compound, space group, system, method, remark, result
gaseous Al(OAc)2, -, name: bis(acetato)aluminium, G0W0@ωB97X-D3(BJ)//ωB97X-D3(BJ), not checked against measurements, "IE of occupied level 7, numbered from the top with degenerate levels merged 14.9 eV; IE of occupied level 8, numbered from the top with degenerate levels merged 16.4 eV; IE of occupied level 9, numbered from the top with degenerate levels merged 16.7 eV; IE of occupied level 10, numbered from the top with degenerate levels merged 16.8 eV; IE of occupied level 11, numbered from the top with degenerate levels merged 17.1 eV; IE of occupied level 12, numbered from the top with degenerate levels merged 17.4 eV"
O vacancy decorated with 2 H atoms near the amorphous HfO₂/amorphous SiO₂ interface, -, distance from interface 1 into the amorphous HfO₂: 5.5 Å, HSE06, one site in one model; a lower structure may be missing; the passivant doesn't stay bonded at the defect; not checked against measurements, "energy gained by binding 2 separate interstitial H atoms from 3.8 Å into a-HfO₂ (positive if bound), EF at the top of the a-HfO₂ valence band -0.16 eV; binding energy of 2 H atoms relative to separate interstitials 3.8 Å into amorphous HfO₂ (positive if bound), Fermi level in the middle of the amorphous HfO₂ band gap -0.16 eV"
a shorted capacitor of wurtzite AlN (0001) between Pt(111) electrodes, -, "8 cation planes thick, fcc Pt strained to fit the film, abrupt single-domain model, with 2/3 N added for each outermost cation at its top interface, polarized away from the top interface", r2SCAN+rVV10, not checked against measurements; an electrode reconstructed, out-of-plane electric field in the film (negative when opposite to the polarization) -1.4 MV/cm
amorphous In-Ga oxide (In:Ga = 1:2), -, "O atom (bonded to 2 In and 2 Ga; 3.70 Å from the defect) at interstitial H (charge -1; as a hydroxyl; nearest metals Ga at 2.4 Å, Ga at 2.5 Å, Ga at 2.6 Å, Ga at 2.6 Å and In at 2.8 Å)", r2SCAN, "not checked against measurements; a learned potential made the glass; metals trap two of the electrons, and in HSE06 such forms are almost never as stable as charge +1; includes a lasting rearrangement of the glass; without the cell's charged background, about 0.2 eV higher per unit of positive charge; with the core hole its sign may differ", initial-state O 1s core-level binding energy shift relative to the O average in the defect-free film 0.32 eV; change in the atom's initial-state O 1s binding energy on introducing the defect -0.02 eV
hexagonal N₆Ta₅, "P6₃/mcm, no. 193", Reᵢ, r2SCAN, not checked against measurements; the ideal crystal is unstable in this method, "dissolution energy of Re, referenced to bulk Re 4.40 eV"
the reaction Ni(Me-amd)2(g) + Al(CH3)3(g) → NiAl(s) + CH3NC(CH3)NCH2(g) + CH3CHNCH3(g) + 3/2 C2H4(g) + HCN(g) + 5/2 H2(g), -, "Me-amd: N,N'-dimethylacetamidinate", optB88-vdW//rev-vdW-DF2, "this method missed its lab check, putting depositions too far uphill", "ΔE_rxn (electronic) 2.66 eV; ΔG_rxn (200 °C, each gas at 1 bar) -1.02 eV; ΔG_rxn (300 °C, each gas at 1 bar) -1.65 eV; ΔG_rxn (400 °C, each gas at 1 bar) -2.29 eV"
cubic BAs, F-43m, "interstitial H, net spin 1 μB at charge 0 and 0 μB at charge -1, in a metastable form at charge -1", DD-r2SCAN, -, acceptor ionization energy (0/−1) 1.55 eV; (0/−1) CTL below the CBM 0.34 eV
"PtS₂(1L)/Al₂Te₃(1L) stack (polar Al₂Te₃, α-In₂Se₃ prototype)", -, "2×2/√3×√3 interface, twist θ = 30°, polar sheet strained to commensurability, its P toward PtS₂, contact on its CN = 4 side", HSE06 on r2SCAN+rVV10 geometries, not checked against measurements, computed energy band gap 0.33 eV
amorphous ZnSnO3, -, "reaction Sn-O + HF → Sn-F + H-O of one molecule with one Sn-O bond, at one 2.03 Å bond picked for a low product, with the attacked Sn bonded to 5 O, and the leaving O to 3 Sn at angles of 114° and 144° to the bond, in the product", r2SCAN+rVV10, a learned potential made the glass; other bonds change too; the molecule splits at another bond first; the attacked bond doesn't fully break, "r(Sn_attacked–O_leaving) 2.06 Å; d(Sn–F) between the attacked atom and the F from the molecule 2.22 Å; F–H distance (F from the molecule, H the transferred atom) 3.40 Å; O···H distance (leaving atom to transferred atom) 1.01 Å"
dimerized Ge(100)-(2×1) slab with one Ge–OH and one Ge–H bond per dimer (all Ge–OH on the same side of the row), -, "band of the rock of CH3 bonded to C (mixed with the rock of CH2 bonded to C and N; the lower in wavenumber of 2 such; one mode per cell) at the reacting site after the step O-H* + Hf(NEtMe)4 → O-Hf(NEtMe)3* + HNEtMe, 1.3 nm² per periodic cell", PBEsol, the product may have lower forms, harmonic frequency 776 1/cm
HfO₄Zr, "Pc, no. 7", "N_O–N_O center, polar orthorhombic phase, Hf and Zr in alternate (001) planes, charge -1, spin 1/2, on the O site with 2 Hf and 1 Zr at a mean 2.11 Å and the O site with 2 Hf and 2 Zr at a mean 2.19 Å, about C1 symmetry, nucleus: Hf with 1 N at 2.10 Å and 6 O at 2.11 to 2.25 Å, 2.1 Å from the atom with the most spin", r2SCAN on HSE06 geometries, this charge is never the stable one, atomic spin population (Voronoi partitioning) -0.002 electrons
HCOOH* → COOH* + H* on Pt(111), -, -, harmonic transition-state theory on rev-vdW-DF2, this method missed its lab check on barriers, "log10 of the rate constant of the forward reaction in s⁻¹ at 200 °C 6.8; log10 of the rate constant of the forward reaction in s⁻¹ at 300 °C 7.9; log10 of the rate constant of the forward reaction in s⁻¹ at 400 °C 8.7; log10 kb (s⁻¹ per site, unit coverages) at 300 °C 3.5; log10 of the probability of reaction per surface impingement from the gas at 300 °C -3.3"
a Ge vacancy near the interface of SiO2 on Si0.75Ge0.25(110) strained to Si, -, "6.8 Å into the Si0.75Ge0.25 from interface 1, at a site bonded to 1 Ge + 3 Si, Fermi level at the VBM of Si0.75Ge0.25, against Ge", HSE06, one site in one model; not checked against measurements, defect formation energy in charge state -2 4.70 eV
hexagonal Hf, "P6₃/mmc, no. 194", "bound vacancy–chlorine pair, exposed to Cl₂ gas at 1 bar, equilibrium vacancy population, compound formation suppressed", PBEsol on rescaled r2SCAN geometries, not checked against measurements, log10 of the chlorine solubility (atoms per host atom) at 100 °C -11.7; log10 of the chlorine solubility (atoms per host atom) at 400 °C -8.1; log10 of the chlorine solubility (atoms per host atom) at 800 °C -6.4
an As vacancy near the interface of HfO2 on In-terminated InAs(001), -, "5.0 Å into the InAs from interface 1, the upper cation-terminated (001) face of InAs against HfO2, at a site bonded to 4 In", HSE06, one site in one model; one charge is only metastable; this method missed its lab check, "Et − Ev (0/-1), a-HfO₂ 3.04 eV; energy from the 0/-1 transition level up to the amorphous HfO₂ CBM 2.52 eV; Fermi level position above the InAs VBM where the stable charge state changes between -1 and -2 1.10 eV; (-1/-2) charge transition level below the CBM of InAs -0.86 eV; Et − Ev (-1/-2), a-HfO₂ 3.62 eV; energy from the -1/-2 transition level up to the amorphous HfO₂ CBM 1.93 eV"
oxygen vacancy with incorporated nitrogen near the interface between amorphous HfO₂ and the amorphous In₂O₃ beneath it, -, distance from interface 1 into the amorphous In₂O₃: 1.3 Å, HSE06, one site in one model; a nearby site is lower; a lower state of another sort isn't counted; a lower structure may be missing; the defect moves or rebonds away from this site; includes a wider rearrangement of the stack; an unsure charge correction; not checked against measurements, "energy released on binding a free N atom, with the Fermi level at the conduction-band minimum of amorphous In₂O₃ 3.26 eV"
the aqueous equilibrium [Bi(H3SiO4)(H2O)7]²⁺ ⇌ [Bi(H3SiO4)(OH)(H2O)5]⁺ + H2O + H⁺, -, "ligand, in any protonation state: silicate", PBE0-D3(BJ)/SMD//B3LYP-D4 with no outer waters and a literature proton hydration energy, the same calculation in ωB97M-V/SMD missed its lab check; the method's mean absolute error on like measurements is 4.1 log units, ionisation constant pKa at 25 °C 1.9
protonolysis reaction Sn(CH₃)₄(g) + HI(g) → Sn(CH₃)₃I(g) + CH₄(g), -, -, ωB97X-D3(BJ), -, activation entropy at 298 K and 1 bar relative to the separated reactants on the singlet surface -132.9 J/(mol K); ZPE correction to the singlet barrier height measured from the isolated reactants 2.5 kJ/mol
Si diffusion along the Σ19 (331)[1-10] symmetric tilt grain boundary in fcc Al, -, -, r2SCAN, this method missed its lab check, "relative energy of substitutional Si, referenced to the most stable Si state there 0.00 eV; energy of the Si_Al–v_Al pair above the most favourable Si configuration there 0.48 eV; energy difference between the Si interstitial or interstitialcy and the most stable state of Si there 0.16 eV"
reaction HCOOH* → HCO* + OH* on Ir(211) precovered with 1.6 (MeCp) per nm², -, slab cell with a surface area of 1.82 nm², RPBE//rev-vdW-DF2, -, activation barrier relative to the adsorbed reactant 0.53 eV; reverse Ea relative to isolated adsorbed products 1.34 eV
a shorted capacitor of wurtzite Ga0.67Sc0.33N (0001) between Ir(111) electrodes, -, "8 cation planes thick, ordered alloy with zigzag chains of the rarer cation, fcc Ir strained to fit the film, abrupt single-domain model", PBEsol on r2SCAN+rVV10 geometries, not checked against measurements, out-of-plane electric field in the film (negative when opposite to the polarization) 2.6 MV/cm
sublimation Al3(CH2SiMe3)6H3(s) → Al3(CH2SiMe3)6H3(g) (CH2SiMe3 has SMILES C[Si](C)(C)[CH2-]), -, "ordered representation of a disordered molecular crystal, in space group P21/c, primitive cell containing 4 formula units", PBE0-D4//rev-vdW-DF2, the same calculation in rev-vdW-DF2 missed its lab check on differences between like compounds, "sublimation energy excluding zero-point and thermal contributions 143.9 kJ/mol; enthalpy of sublimation at 298 K, estimated as the static sublimation energy minus 2RT 139.0 kJ/mol; DFT-D4 dispersion term in the electronic sublimation energy 177.7 kJ/mol"
clean (111) surface of rhodium, -, "surface Rh atom (bonded to 9 Rh, and to 2 C of the adsorbate; level with the adsorbate-free surface's top heavy atom; one of 3 alike) beside the adsorbed product of the step C5H5* → C5H4* + H* (earlier: Cp is adsorbed alone), surface coverage 1.01 nm⁻²", r2SCAN on r2SCAN+rVV10 geometries, the product may have lower forms, Bader charge on Rh in the ground state 0.09 e; q_Bader(Rh) with the core hole (hole charge included) -0.05 e; spread of the Rh 3d5/2 initial-state shifts across like atoms (highest minus lowest) 0.20 eV
sulfur-doped AlAs (F-43m) with a dopant concentration of 6.8×10²⁰ atoms/cm³ (3.12% of the arsenic replaced), -, "periodic neutral impurities, r2SCAN lattice of the undoped host, spin-orbit coupling neglected", r2SCAN, the same calculation in HSE06 missed its lab check, EF − EV 2.138 eV; electron optical effective mass 0.417 mₑ; intraband plasma frequency 1.50 eV
reaction Ni(iPr-dad)2* → Ni(CH3CH(CH3)NCHCHNC(CH3)CH3)(iPr-dad)* + H* on Ni/Si-terminated NiSi(111) precovered with 3.9 CH3 per nm², -, "1.54 nm² cell, iPr-dad: 1,4-diisopropyl-1,4-diazabutadiene", r2SCAN+rVV10//rev-vdW-DF2, the same calculation in rev-vdW-DF2 missed its lab check on clean surfaces' barriers; any barrier to entering the layer is left out, transition-state energy referenced to the vapor-phase reactant -0.73 eV
hexagonal La2O3, P-3m1, "C on O's site, net spin 1 μB at charge +5 and 0 μB at charge +4, in a metastable form at charge +4", r2SCAN, one charge is never the lowest (negative U); an unsure charge correction, offset ΔQ of the potential energy curve minima for charge states +5 and +4 2.65 amu^½ Å; maximum displacement of any atom between the q = +5 and q = +4 geometries 0.24 Å
hydroxylated (0001) surface of α-quartz SiO₂ with 9.7 geminal Si-OH groups per nm², -, "etch step (*O)SiF3 + CH2F2(g) → *OCH2F + SiF4(g) (CH2F2 breaking the last Si-O back bond; once the site has reacted with 1 HF), A_cell = 1.44 nm²", HSE06-D3(BJ)//r2SCAN+rVV10, -, "computed initial thin-slab band gap including surface states 7.45 eV; position of the slab's highest filled level prior to reaction, with the vacuum level set to zero -9.12 eV; slab LUMO energy vs. vacuum before the reaction step -1.67 eV; computed E_LUMO − E_HOMO of the reacted thin slab (surface states counted, any gas product removed) 7.47 eV; vacuum-aligned highest occupied level of the product slab, free of gaseous products -8.96 eV; slab LUMO energy vs. vacuum after reaction, with any gas-phase product removed -1.50 eV"
w-AlN, -, "O_N–Zn_Al center, charge +1, spin 1/2, about Cs symmetry, nucleus: Al with 4 N at 1.87 to 1.91 Å, 1.91 Å from the atom with the most spin, mean of 2 alike", PBEsol on HSE06 geometries, the isotropic part lacks core polarization, ²⁷Al isotropic hyperfine coupling constant -12.6 MHz; b(²⁷Al) = (A∥ − A_iso)/2 0.41 MHz
single Ti atom on freestanding pristine monolayer MoTe₂ in the 1H phase, -, -, RPBE on r2SCAN+rVV10 geometries, "the same calculation in r2SCAN+rVV10 missed its lab check; at its deepest site the atom has taken the place of one Mo, which it pushed off", "E_ads at the most favorable site, referenced to the isolated atom, positive for binding 3.98 eV"
interstitial sulfur just below the palladium (100) surface, -, "1.6 × 10¹⁴ S atoms/cm², most stable position down to a depth of 2.15 Å", rev-vdW-DF2, this method missed its lab check on pure metals; a host atom moved far off its site, "E_abs (S reference: H₂S(g) − H₂(g), exothermic if < 0) -0.31 eV; relative energy (on-surface sulfur taken as zero) 2.25 eV"
wet-etch step in which HCl in water breaks the Al-N bond of the AlN cluster model AlCl₂(H₂O)-NHAl(OH)₂(H₂O), -, "route starting with metal binding of the new group, in 1 M pre-associated etchant with 3 extra explicit solvent waters", ωB97M-V/SMD//B3LYP-D4, "this method missed its lab check; the change with temperature is unreliable; a structure keeps a stray imaginary mode; the metal has fewer neighbors than in many solids, so may react far more easily than its film; the metal may hold too few waters; ωB97M-V's barriers on metals are below measured ones; forms with a further bridge, which can be much lower, were left out", "effective activation Gibbs energy at 80 °C (maximum rise above the lowest preceding minimum, reactants included) 83.0 kJ/mol; log10 of the Eyring rate constant per bond (s⁻¹) at 80 °C and 1 M preassociated etchant 0.6"
gas-phase dissociation PtCpMe3 → PtMe3 + Cp, -, -, B2GP-PLYP-D3(BJ)//ωB97X-D3(BJ), not checked against measurements, dissociation energy at 0 K 3.48 eV